Calculations on SrMg2Ag2In in P-3m1 with r2SCAN (remark: metallic, and in good metals electrons carry most of the heat) yield a bulk/shear modulus ratio of 2.06, a longitudinal elastic wave velocity (v_l) of 3.57 km s⁻¹, a shear sound velocity of 1.93 km s⁻¹, a mean sound speed of 2.16 km s⁻¹, a T_Debye of 222 K and a glass limit of κ_lat of 0.49 W/(m·K).

With r2SCAN, we obtain for Y2Ni3PtP4 in P-4m2 (remark: metallic, and in good metals electrons carry most of the heat) a bulk/shear modulus ratio of 2.60, a longitudinal elastic wave velocity (v_l) of 5.61 km s⁻¹, a shear sound velocity of 2.83 km s⁻¹, a mean sound speed of 3.17 km s⁻¹, a T_Debye of 384 K and a glass limit of κ_lat of 1.0 W/(m·K).

With r2SCAN, we obtain for Pd6Au5Sb in Immm (remark: metallic, and in good metals electrons carry most of the heat) a bulk/shear modulus ratio of 4.03, a longitudinal elastic wave velocity (v_l) of 3.78 km s⁻¹, a shear sound velocity of 1.63 km s⁻¹, a mean sound speed of 1.84 km s⁻¹, a T_Debye of 215 K and a glass limit of κ_lat of 0.60 W/(m·K).

With r2SCAN+U+rVV10, we obtain for CsTi(C2O4)2·5H2O in P21/m a bulk/shear modulus ratio of 2.02, a longitudinal elastic wave velocity (v_l) of 4.49 km s⁻¹, a shear sound velocity of 2.45 km s⁻¹, a mean sound speed of 2.73 km s⁻¹, a T_Debye of 381 K and a glass limit of κ_lat of 1.1 W/(m·K).

With r2SCAN, we obtain for Y5Zn4Al in P4/mmm (remark: metallic, and in good metals electrons carry most of the heat) a bulk/shear modulus ratio of 1.62, a longitudinal elastic wave velocity (v_l) of 4.75 km s⁻¹, a shear sound velocity of 2.77 km s⁻¹, a mean sound speed of 3.07 km s⁻¹, a T_Debye of 322 K and a glass limit of κ_lat of 0.71 W/(m·K).

Calculations on Cu2MgSe2 in R-3m with r2SCAN yield a bulk/shear modulus ratio of 2.42, a longitudinal elastic wave velocity (v_l) of 4.53 km s⁻¹, a shear sound velocity of 2.34 km s⁻¹, a mean sound speed of 2.62 km s⁻¹, a T_Debye of 298 K and a glass limit of κ_lat of 0.75 W/(m·K).

Calculations on Na4SnSe4 in P-421c with r2SCAN+rVV10 yield a bulk/shear modulus ratio of 2.54, a longitudinal elastic wave velocity (v_l) of 3.20 km s⁻¹, a shear sound velocity of 1.63 km s⁻¹, a mean sound speed of 1.83 km s⁻¹, a T_Debye of 183 K and a glass limit of κ_lat of 0.41 W/(m·K).

With r2SCAN, we obtain for Mg5Au4In in P4/mmm (remark: metallic, and in good metals electrons carry most of the heat) a bulk/shear modulus ratio of 2.83, a longitudinal elastic wave velocity (v_l) of 3.46 km s⁻¹, a shear sound velocity of 1.70 km s⁻¹, a mean sound speed of 1.91 km s⁻¹, a T_Debye of 214 K and a glass limit of κ_lat of 0.54 W/(m·K).

With r2SCAN+U, we obtain for CaV2O4 in R3m a bulk/shear modulus ratio of 3.22, a longitudinal elastic wave velocity (v_l) of 7.23 km s⁻¹, a shear sound velocity of 3.39 km s⁻¹, a mean sound speed of 3.81 km s⁻¹, a T_Debye of 495 K and a glass limit of κ_lat of 1.5 W/(m·K).

With r2SCAN, we obtain for IrPdZnIn in Pmmm (remark: metallic, and in good metals electrons carry most of the heat) a bulk/shear modulus ratio of 2.90, a longitudinal elastic wave velocity (v_l) of 4.50 km s⁻¹, a shear sound velocity of 2.19 km s⁻¹, a mean sound speed of 2.46 km s⁻¹, a T_Debye of 294 K and a glass limit of κ_lat of 0.80 W/(m·K).

With r2SCAN, we obtain for TaFe4Ir in F-43m (remark: metallic, and in good metals electrons carry most of the heat) a bulk/shear modulus ratio of 2.22, a longitudinal elastic wave velocity (v_l) of 5.10 km s⁻¹, a shear sound velocity of 2.70 km s⁻¹, a mean sound speed of 3.02 km s⁻¹, a T_Debye of 384 K and a glass limit of κ_lat of 1.1 W/(m·K).

Calculations on Pt3IrO8 in P63mc with r2SCAN yield a bulk/shear modulus ratio of 2.38, a longitudinal elastic wave velocity (v_l) of 4.70 km s⁻¹, a shear sound velocity of 2.44 km s⁻¹, a mean sound speed of 2.73 km s⁻¹, a T_Debye of 356 K and a glass limit of κ_lat of 1.0 W/(m·K).

Calculations on Zr4AlC3 in P63/mmc with r2SCAN (remark: metallic, and in good metals electrons carry most of the heat) yield a bulk/shear modulus ratio of 1.31, a longitudinal elastic wave velocity (v_l) of 7.53 km s⁻¹, a shear sound velocity of 4.63 km s⁻¹, a mean sound speed of 5.11 km s⁻¹, a T_Debye of 613 K and a glass limit of κ_lat of 1.5 W/(m·K).

Calculations on ZnMnCr2F8 in C2/m with r2SCAN+U yield a bulk/shear modulus ratio of 3.40, a longitudinal elastic wave velocity (v_l) of 5.61 km s⁻¹, a shear sound velocity of 2.58 km s⁻¹, a mean sound speed of 2.91 km s⁻¹, a T_Debye of 372 K and a glass limit of κ_lat of 1.1 W/(m·K).

Calculations on SrPd6As4 in P-6m2 with r2SCAN (remark: metallic, and in good metals electrons carry most of the heat) yield a bulk/shear modulus ratio of 4.48, a longitudinal elastic wave velocity (v_l) of 4.30 km s⁻¹, a shear sound velocity of 1.78 km s⁻¹, a mean sound speed of 2.02 km s⁻¹, a T_Debye of 232 K and a glass limit of κ_lat of 0.65 W/(m·K).

Calculations on Ti12NiZn3 in P4/mmm with r2SCAN (remark: metallic, and in good metals electrons carry most of the heat) yield a bulk/shear modulus ratio of 2.71, a longitudinal elastic wave velocity (v_l) of 5.50 km s⁻¹, a shear sound velocity of 2.73 km s⁻¹, a mean sound speed of 3.07 km s⁻¹, a T_Debye of 364 K and a glass limit of κ_lat of 0.97 W/(m·K).

Calculations on Ba2Ni4Ga3Sn in P-4m2 with r2SCAN (remark: metallic, and in good metals electrons carry most of the heat) yield a bulk/shear modulus ratio of 3.01, a longitudinal elastic wave velocity (v_l) of 3.51 km s⁻¹, a shear sound velocity of 1.69 km s⁻¹, a mean sound speed of 1.89 km s⁻¹, a T_Debye of 208 K and a glass limit of κ_lat of 0.52 W/(m·K).

With r2SCAN, we obtain for K3NaTh2O6 in C2/c a bulk/shear modulus ratio of 2.01, a longitudinal elastic wave velocity (v_l) of 4.39 km s⁻¹, a shear sound velocity of 2.40 km s⁻¹, a mean sound speed of 2.68 km s⁻¹, a T_Debye of 306 K and a glass limit of κ_lat of 0.75 W/(m·K).

Calculations on MgMnSnS4 in Imma with r2SCAN yield a bulk/shear modulus ratio of 2.52, a longitudinal elastic wave velocity (v_l) of 5.37 km s⁻¹, a shear sound velocity of 2.74 km s⁻¹, a mean sound speed of 3.07 km s⁻¹, a T_Debye of 328 K and a glass limit of κ_lat of 0.78 W/(m·K).

Calculations on La2CoIr in Amm2 with r2SCAN (remark: metallic, and in good metals electrons carry most of the heat) yield a bulk/shear modulus ratio of 2.65, a longitudinal elastic wave velocity (v_l) of 3.10 km s⁻¹, a shear sound velocity of 1.55 km s⁻¹, a mean sound speed of 1.74 km s⁻¹, a T_Debye of 179 K and a glass limit of κ_lat of 0.41 W/(m·K).

With r2SCAN, we obtain for ScPt2Sn2 in P21/m (remark: metallic, and in good metals electrons carry most of the heat) a bulk/shear modulus ratio of 3.64, a longitudinal elastic wave velocity (v_l) of 3.57 km s⁻¹, a shear sound velocity of 1.60 km s⁻¹, a mean sound speed of 1.81 km s⁻¹, a T_Debye of 196 K and a glass limit of κ_lat of 0.50 W/(m·K).

With r2SCAN, we obtain for CaZn2IrO6 in C2/c a bulk/shear modulus ratio of 3.25, a longitudinal elastic wave velocity (v_l) of 5.58 km s⁻¹, a shear sound velocity of 2.61 km s⁻¹, a mean sound speed of 2.94 km s⁻¹, a T_Debye of 379 K and a glass limit of κ_lat of 1.1 W/(m·K).

Calculations on Co2CrGe Heusler alloy with r2SCAN (remark: metallic, and in good metals electrons carry most of the heat) yield a bulk/shear modulus ratio of 2.25, a longitudinal elastic wave velocity (v_l) of 6.35 km s⁻¹, a shear sound velocity of 3.36 km s⁻¹, a mean sound speed of 3.75 km s⁻¹, a T_Debye of 495 K and a glass limit of κ_lat of 1.4 W/(m·K).

Calculations on Zr2In9 in P-3m1 with r2SCAN (remark: metallic, and in good metals electrons carry most of the heat) yield a bulk/shear modulus ratio of 2.37, a longitudinal elastic wave velocity (v_l) of 3.58 km s⁻¹, a shear sound velocity of 1.86 km s⁻¹, a mean sound speed of 2.08 km s⁻¹, a T_Debye of 214 K and a glass limit of κ_lat of 0.49 W/(m·K).